Computed values

Calculations on cubic SrTiO₃ (Pm-3m) with Ta/(Ta+Ti) = 3.7% (6.2×10²⁰ cm⁻³) (periodic array of neutral dopants, at the undoped r2SCAN lattice, no spin-orbit coupling) with TASK on r2SCAN geometries (remark: not checked against measurements) yield a computed band gap of the undoped host of 2.708 eV.
Calculations on GaSb (F-43m) with Zn on 6.25% of the Ga sites (1.1×10²¹ cm⁻³) (periodic array of neutral dopants, at the undoped r2SCAN+rVV10 lattice, no spin-orbit coupling) with LAK on r2SCAN geometries (remark: not checked against measurements) yield a computed band gap of the undoped host of 0.754 eV.
Calculations on tin-doped γ-InSe, R3m, with Sn substituting for 3.12% of the In atoms (5.3×10²⁰ /cm³) (bulk layered crystal, periodic array of neutral dopants, site beside 3 Se and 1 In (in its layer's upper half, along z), at the undoped r2SCAN+rVV10 lattice, site symmetry m, no spin-orbit coupling) with TASK on r2SCAN+rVV10 geometries (remark: not checked against measurements) yield a computed band gap of the undoped host of 1.483 eV.
With LAK on r2SCAN geometries, we obtain for ZnO (hexagonal, P63mc) with 2.78% Ge occupancy on the Zn site (1.2×10²¹ cm⁻³) (periodic array of neutral dopants, at the undoped r2SCAN lattice, site symmetry 3m, no spin-orbit coupling) (remark: not checked against measurements) a computed band gap of the undoped host of 1.465 eV.
With HSE06 on r2SCAN geometries, we obtain for GaN (hexagonal, P63mc) with 2.78% Sn occupancy on the N site (1.2×10²¹ cm⁻³) (periodic array of neutral dopants, at the undoped r2SCAN lattice, no spin-orbit coupling) (remark: not checked against measurements) a computed band gap of the undoped host of 3.199 eV and a computed change in the band gap on doping (between the host-like band edges) of 0.179 eV.
With HSE06 on r2SCAN geometries, we obtain for Si₃Ge (space group P-4m2) in which Mn replaces 2.08% of the Si atoms (7.5×10²⁰ cm⁻³) (ordered alloy, periodic array of neutral dopants, site beside 2 Si and 2 Ge, at the undoped r2SCAN lattice, site symmetry mm2, no spin-orbit coupling) (remark: not checked against measurements) a computed band gap of the undoped host of 0.907 eV.
Calculations on MgZnO₂(Pmc21):Sn_Zn 12.5%, 2.6×10²¹ cm⁻³ (ordered alloy, periodic array of neutral dopants, at the undoped r2SCAN lattice, no spin-orbit coupling) with HSE06 on r2SCAN geometries (remark: not checked against measurements) yield a computed band gap of the undoped host of 3.845 eV.